## CaN2 in Pa-3, cubic
r2SCAN+rVV10 results
energy of formation: -0.60 eV/atom